Simulation summary

| Formula | Space group | Case | Functional | Remark | Result |
|---|---|---|---|---|---|
| SrIr4Ga2Ge4(0 0 1) slab | I-42m | d_slab = 8.9 Å | PBEsol | - | electronic DOS in a window of about ±0.2 eV centered on the Fermi energy 0.421 states/eV per atom |
| beryllium dibromide (BeBr2) | Ibam | substitutional selenium on the bromine site (Se_{Br}), 25% Se doping | LDA | - | total spin moment per cell 1 Bohr magnetons; highest spin magnetic moment among all atomic sites 0.448 Bohr magnetons |
| Au2Rh2Ge2Se5S3 | Cm | - | PBEsol | - | volume per atom 20 Å³/atom |
| Ga4P3Sb(0 1 0) slab | Cm | d_slab = 5.9 Å | PBEsol | - | surface energy 0.8 J m⁻² |
| TaAsSe | Immm | - | vdW-DF-cx | - | calculated E_gap 0.0 eV |
| CoNiCu3 | R3m | (11-20) surface, 6.2 Å film | r²SCAN | - | surface energy 2.1 J m⁻² |
| cubic stannous telluride | - | substitutional tungsten on the tin site (W_{Sn}), sublattice concentration 1/16 | r²SCAN | - | total spin moment per cell 3.983 Bohr magnetons; highest spin magnetic moment among all atomic sites 2.508 Bohr magnetons |
| Nb2WMoSi8 | Cmm2 | neutral silicon vacancy (V_{Si}) (next to 4 Nb, 5 Si and 1 W), pure-element reservoirs, 36-atom supercell | HSE06 | doubtful: it includes the strain energy of another functional's geometry | formation enthalpy 3.4 eV |
| Y4CoAg(1 0 0) slab | C2/c | d_slab = 4.1 Å | PBEsol | - | WF 2.9 eV |
| TiNb2As(1 1 0) slab | I-4 | d_slab = 14.4 Å | HSE06 | - | electronic DOS in a window of about ±0.2 eV centered on the Fermi energy 0.550 states/eV per atom |
| LaAlS3 | R-3c | - | WC | - | volume per atom 20 Å³/atom |
| CuAuO2 | I4122 | Cd substituting for Au, 1 in 8 | HSE06 | doubtful: a missing or small moment may come from starting with too little spin, or none | substitution energy E_sub -2.1 eV |
| In8P6AsSb | Pm | neutral P vacancy (site 6 of 6), 32-atom cell, from the pure elements | r2SCAN+SOC | doubtful: it includes the strain energy of another functional's geometry | formation enthalpy 2.6 eV |
| Mg4Pd5Au(1 0 1) slab | P4/mmm | d_slab = 12.6 Å | SG4 | - | WF 3.8 eV |
| Rh2Si | Pnma | Al substituting for Si, 1 in 8 | r²SCAN | - | electronic DOS in a window of about ±0.4 eV centered on the Fermi energy 0.632 states/eV per atom |
| ScZr4Cu | P4/mmm | - | r2SCAN+SOC | - | calculated E_gap 0.0 eV |
| RhPt2Sn4(10-11) slab | R-3m | d_slab = 3.6 Å | HSE06 | - | calculated E_gap 0.0 eV |
| 1T'-tantalum(IV) telluride | C2/m | substitutional bismuth on the tellurium site (Bi_{Te}) (site 3 of 3), sublattice concentration 1/18 | HSE06+D3(BJ) | - | electronic DOS in a window of about ±0.4 eV centered on the Fermi energy 0.289 states/eV per atom |
| BeZn3Se4 | P-43m | substitutional chlorine on the selenium site (Cl_{Se}), sublattice concentration 1/16 | r2SCAN0 | - | calculated largest energy gap near the Fermi level 1.914 eV; calculated highest occupied to lowest unoccupied eigenvalue gap 1.205 eV; total spin moment per cell 1 Bohr magnetons; highest spin magnetic moment among all atomic sites 0.064 Bohr magnetons |
| MoMnInC | P-3m1 | - | r2SCAN+rVV10 | - | electronic DOS in a window of about ±0.4 eV centered on the Fermi energy 0.437 states/eV per atom; near-EF spin polarization -16.39 %; highest spin magnetic moment among all atomic sites 2.568 Bohr magnetons |
| Sc4Ga3Si | Pmm2 | substitutional germanium on the silicon site (Ge_{Si}), sublattice concentration 1/4 | HSE06 | - | electronic DOS in a window of about ±0.4 eV centered on the Fermi energy 0.546 states/eV per atom |
| ZrGaSe | P4/nmm | neutral gallium self-interstitial (Ga_{i}), 24-atom supercell | r²SCAN | - | displacement d_max of the most displaced host atom 0.256 Å |
| RbNa2AuO2(1 0 0) slab | Pnnm | d_slab = 11.2 Å | r2SCAN+SOC | doubtful: it includes the strain energy of another functional's geometry | surface energy 0.6 J m⁻² |
| Cu2GaAlO4 | Imm2 | substitutional mercury on the copper site (Hg_{Cu}) (site 2 of 3), sublattice concentration 1/8 | HSE06 | doubtful: it includes the strain energy of another functional's geometry | substitution energy E_sub 2.4 eV |